Compound & Symmetry & Functional & Remark & Mixing energy relative to SrTiO3 and BaTiO3 in the Pm-3m structure [meV/atom] \\
\hline
BST 50/50 & Fm-3m, no. 225 & AM05 & doubtful: the cell and its end members may not have kept one structure & 7.082 \\